{"compound": "tetragonal calcium yttrium palladium silicide (CaYPd5Si2)", "space_group": "No. 123", "method": "r2SCAN meta-GGA", "states at the Fermi level [per eV per atom]": 0.48}
{"compound": "tetragonal Ho-Fe-Ga compound Ho2FeGa8", "space_group": "No. 123", "method": "r2SCAN meta-GGA", "states at the Fermi level [per eV per atom]": 0.32}
{"compound": "monoclinic Ca-Cu-Ga compound Ca2Cu7Ga3", "space_group": "No. 10", "method": "r2SCAN meta-GGA", "states at the Fermi level [per eV per atom]": 0.43}
{"compound": "NiPd2Sn4", "space_group": "C2/m", "method": "r2SCAN meta-GGA", "states at the Fermi level [per eV per atom]": 0.40}
{"compound": "rhombohedral rubidium cobalt bromide (Rb3Co2Br8)", "space_group": "No. 166", "method": "r²SCAN+U+rVV10", "states at the Fermi level [per eV per atom]": 0.58}
{"compound": "MnAmI6", "space_group": "C2/m", "method": "r²SCAN+U+rVV10", "states at the Fermi level [per eV per atom]": 0.38}
{"compound": "tetragonal Hf-Pd-Pt-Cu compound HfPdPtCu", "space_group": "No. 119", "method": "r2SCAN meta-GGA", "states at the Fermi level [per eV per atom]": 0.35}
{"compound": "orthorhombic Sc-Rh-In compound Sc6Rh2In", "space_group": "No. 71", "method": "r2SCAN meta-GGA", "states at the Fermi level [per eV per atom]": 1.01}
{"compound": "orthorhombic Ti-Ru-Ga compound Ti3Ru4Ga", "space_group": "No. 47", "method": "r2SCAN meta-GGA", "states at the Fermi level [per eV per atom]": 0.32}
{"compound": "tetragonal Nb-Ni-Rh-Zn compound NbNiRhZn", "space_group": "No. 119", "method": "r2SCAN meta-GGA", "states at the Fermi level [per eV per atom]": 0.33}
{"compound": "tetragonal lanthanum copper silver silicide (LaCuAgSi2)", "space_group": "No. 119", "method": "r2SCAN meta-GGA", "states at the Fermi level [per eV per atom]": 0.27}
{"compound": "MgTa4Ir5", "space_group": "P4/mmm", "method": "r2SCAN meta-GGA", "states at the Fermi level [per eV per atom]": 0.75}
{"compound": "tetragonal Sr-Ti-Pd compound SrTiPd2", "space_group": "No. 123", "method": "r2SCAN meta-GGA", "states at the Fermi level [per eV per atom]": 0.72}
{"compound": "orthorhombic lanthanum zinc germanide (La3Zn4Ge4)", "space_group": "No. 71", "method": "r2SCAN meta-GGA", "states at the Fermi level [per eV per atom]": 0.33}
{"compound": "orthorhombic Sc-Mg-Ga compound ScMg5Ga6", "space_group": "No. 71", "method": "r2SCAN meta-GGA", "states at the Fermi level [per eV per atom]": 0.34}
{"compound": "hexagonal Ag-In-Ga compound Ag2InGa2", "space_group": "No. 194", "method": "r2SCAN meta-GGA", "states at the Fermi level [per eV per atom]": 0.32}
{"compound": "TiNi2Pt8", "space_group": "C2/m", "method": "r2SCAN meta-GGA", "states at the Fermi level [per eV per atom]": 0.90}
{"compound": "rhombohedral magnesium hafnium carbide (MgHf2C)", "space_group": "No. 166", "method": "r2SCAN meta-GGA", "states at the Fermi level [per eV per atom]": 0.49}
{"compound": "Mn2FePt", "space_group": "I-4m2", "method": "r2SCAN meta-GGA", "states at the Fermi level [per eV per atom]": 0.51}
{"compound": "RhGeRuO6", "space_group": "P42nm", "method": "r2SCAN meta-GGA", "states at the Fermi level [per eV per atom]": 0.18}
{"compound": "tetragonal lanthanum rhodium iridium antimonide (LaRhIrSb2)", "space_group": "No. 129", "method": "r2SCAN meta-GGA", "states at the Fermi level [per eV per atom]": 0.59}
{"compound": "Au3Al", "space_group": "Pmmn", "method": "r2SCAN meta-GGA", "states at the Fermi level [per eV per atom]": 0.28}
{"compound": "orthorhombic silver rhenium bromide (Ag3ReBr8)", "space_group": "No. 21", "method": "r²SCAN+rVV10", "states at the Fermi level [per eV per atom]": 0.41}
{"compound": "tetragonal Mg-Cu-Au compound Mg5CuAu4", "space_group": "No. 123", "method": "r2SCAN meta-GGA", "states at the Fermi level [per eV per atom]": 0.28}